{"formula": "single Cu adatom at an A step (with a square microfacet) of Os(0001)", "xc": "transition-state theory on PBEsol with r2SCAN+rVV10's prefactor", "remark": "the same calculation in r2SCAN+rVV10 missed its lab check on barriers; only a scale, as the barrier is under 3 kT", "per-path rate constant for adatom hopping on the terrace at 400 °C [s⁻¹]": 1.4e+11}
{"formula": "gallium mononitride", "case": "sulfur on the nitrogen site next to hydrogen at an interstitial site, in its lowest form at each charge", "xc": "HSE06 hybrid DFT", "remark": "the pair may not be bound; not checked against measurements", "ε(+2/0) − E_VBM at ΔV/V = -1.5% (hydrostatic) [eV]": 2.177, "ε(+2/0) − E_VBM at ΔV/V = +1.5% (hydrostatic) [eV]": 2.196, "ε(+2/0) − E_VBM at -2% biaxial (001) strain [eV]": 2.104, "ε(+2/0) − E_VBM at +2% biaxial (001) strain [eV]": 2.131, "Fermi level above E_V at which the stable charge state changes between +2 and 0, for the lowest-energy defect orientation at -1% strain under uniaxial stress along [100] [eV]": 2.143, "Fermi level above E_V at which the stable charge state changes between +2 and 0, for the lowest-energy defect orientation at +1% strain under uniaxial stress along [100] [eV]": 2.179}
{"formula": "H_O in a-InAlO (In:Al = 2:1)", "case": "5 sampled sites that can trap electrons, Fermi level at the conduction band minimum", "xc": "HSE06 (relaxed in HSE06)", "remark": "a learned potential made the glass; not checked against measurements", "fraction of sites with thermodynamically stable charge state +1 [%]": 100}
{"formula": "second transition state in the aqueous cleavage of the Si-O bond of Si(OH)2F-OH by acid hydrolysis with H3O⁺", "case": "3 further explicit waters, etchant at 1 mol/L, associative path; at this point: H transfer", "xc": "B3LYP-D4/C-PCM", "d(Si–O) for the bond to the leaving group [Å]": 1.691, "abs(ν_imag) [1/cm]": 462}
{"formula": "aqueous-phase Si–Br scission of SiH3-Br by HF", "case": "3 further explicit waters, etchant at 1 mol/L, associative path", "xc": "ωB97M-V/SMD//B3LYP-D4", "remark": "this method missed its lab check; no saddle was found, so a constrained structure stands in for it", "ΔG‡(TS2) with respect to the separated reactants for Si–Br bond scission at 25 °C [kJ/mol]": -6.9}
{"formula": "rhombohedral BaTiO3", "sg": "R3m", "case": "interstitial Ag, with the pure elements as reservoirs", "xc": "rev-vdW-DF2 with HSE06 band edges", "remark": "a lower state may be missing; not checked against measurements", "midgap formation energy [eV]": 5.38, "thermodynamically stable charge state at E_F = E_VBM + E_g/2 [e]": 1}
{"formula": "thermal ALD of Cu on Cu(111) from [CuI]3, then CH3CH(CH3)OH", "case": "doses: 10 Pa for 2 s then 100 Pa for 10 s, with 5 s purges", "xc": "a mean-field microkinetic model on rev-vdW-DF2 (worse than guessing on published processes)", "remark": "this model missed its lab check; growth may be false or begin too cold, as the functionals may put it too far downhill; no growth of Cu; growth may be false, as a reactant would probably just condense", "net growth per cycle (GPC) of Cu at 100 °C [atoms/nm²]": 0.00}
{"formula": "clean Ru(0001) surface", "case": "band of the symmetric Ru-N stretch of NH bonded to N and two Ru (mixed with the skeletal bend at NH bonded to N and two Ru; skeletal bend at Ru bonded to N and 9 Ru; one mode per cell) at the reacting site after the step N2H4 → NHNH2* + H* (N2H4 dissociates at a bond to H), 1.0 nm² cell", "xc": "r2SCAN+rVV10", "remark": "not checked against measurements; the product may have lower forms", "integrated IR absorption intensity per cell, polarised along the surface normal [km/mol]": 0.5}
{"formula": "4H-carborundum", "case": "magnesium on the silicon site next to the carbon self-interstitial, on the quasi-cubic site of Si, net spin 0 μB at charge 0 and 1 μB at charge -1", "xc": "r2SCAN meta-GGA", "remark": "such values missed their lab check", "emission FWHM at 0 K for hole capture in charge state -1 [eV]": 0.34}
{"formula": "gas-phase oxidative addition Rh(EtCp) + SiHCl3 → RhH(SiCl3)(EtCp)", "xc": "ωB97X-D3(BJ)", "remark": "an atom bridges the metal and another atom in the product", "Hirshfeld charge at the Rh center of the product [e]": 0.18}
{"formula": "CdBr2 sublimation as Cd2Br4 vapor (2 formula units per gas molecule)", "case": "layered structure, space group P63mc, 2 formula units per primitive cell", "xc": "rev-vdW-DF2", "remark": "this method missed its lab check on differences between like compounds", "ΔE_ZPE (gas minus crystal) [kJ/mol]": -2.1}
{"formula": "rhombohedral yttrium oxide fluoride", "sg": "R-3m", "case": "barium on the yttrium site, with the pure elements as reservoirs", "xc": "rev-vdW-DF2 with HSE06 band edges", "remark": "not checked against measurements", "midgap formation energy [eV]": 3.22, "thermodynamically stable charge state at E_F = E_VBM + E_g/2 [e]": -1}